First-principles data

Formula  Symmetry  Theory  Coherence fraction κC/(κP + κC) at 300 K from r2SCAN BTE calculations [%]  Mean phonon thermal conductivity at 300 K calculated with the r2SCAN functional [W/mK]  Highest-to-lowest directional ratio of lattice thermal conductivity κl at 300 K obtained by solving the BTE with r2SCAN force constants  Minimum principal component of κph(300 K) from the BTE at the r²SCAN level [W/mK]  Mean relative phonon linewidth at 300 K (BTE, r2SCAN) [%]
KLiTe (potassium lithium telluride)  P4/nmm  Boltzmann equation in r²SCAN  3  2.36  1.93  1.45  2.1